Computed values

electron-impact ion-pair formation from gas-phase CF2BrI giving CFBrI⁺ and F⁻
functional: ωB97M-V//ωB97X-D3(BJ)
remark: not checked against measurements
thermochemical threshold at 0 K: 9.28 eV

electron-impact ion-pair formation from gas-phase SiFCl2 giving SiFCl⁺ and Cl⁻
functional: CCSD(T)//ωB97X-D3(BJ)
remark: not checked against measurements
thermochemical threshold at 0 K: 9.29 eV